Simulation summary

Crystal, Space group, System, Method, Remark, Result
scheelite lutetium orthovanadate, -, -, PBE+U, -, hole conductivity effective mass (directional harmonic mean) 2.044 m₀
InGaP2, "Pmn2_1, #31", -1% [100] uniaxial strain, GGA-PBEsol, -, hole conductivity effective mass (directional harmonic mean) 0.175 m₀; strain energy per atom 0.811 meV/atom; uniaxial stress σ (positive in tension) -1.093 GPa
HfZrGe2O8, "I-4, #82", -, GGA-PBE, doubtful, hole conductivity effective mass (directional harmonic mean) 1.498 m₀
Ga2TeSe, "P-6m2, #187", (0001) plane strained biaxially by -3%, DFT-LDA, -, hole conductivity effective mass (directional harmonic mean) 0.211 m₀